When a (110) slab of NaCl-type thallium iodide (slab thickness = 10.1 Å) is calculated with PBE, the γ_surf is 0.1 J/m².
When a (100) slab of GaIn2Te3 [Immm] (slab thickness = 8.7 Å) is calculated with MACE-MPA-0 (machine-learned potential), the γ_surf is 0.2 J/m².
We ran PBEsol on the (11-20) surface of GePb3C3Sn [P3m1] (3.9 Å film) and found that its γ_surf is 0.7 J/m².
When a (11-20) slab of BaNa9 [P-6m2] (slab thickness = 7.8 Å) is calculated with PET-OMat-S (machine-learned potential), the γ_surf is 0.2 J/m².
We ran optB88-vdW on a (110) slab of GeO4Si [C2221] (slab thickness = 10.2 Å) (remark: doubtful: it includes the strain energy of another functional's geometry) and found that its γ_surf is 1.0 J/m².
When the (010) surface of orthorhombic Ag2SO4 [Fddd] (14.2 Å film) is calculated with MACE-MPA-0 (machine-learned potential), the γ_surf is 0.2 J/m².
In experiments on CdO (Fm-3m), the mean surface energy is 0.5 J/m² (rough surface enthalpy from heat of dissolution of powder, heat of solution calorimetry). When a (110) slab of zincblende cadmium oxide (slab thickness = 3.6 Å) is calculated with PBE+D3(BJ) (remark: doubtful: it includes the strain energy of another functional's geometry), the γ_surf is 0.8 J/m².
When the (001) surface of fcc Ir [Fm-3m] (17.3 Å film) is calculated with PBE+rVV10L (remark: doubtful: it includes the strain energy of another functional's geometry), the γ_surf is 3.4 J/m².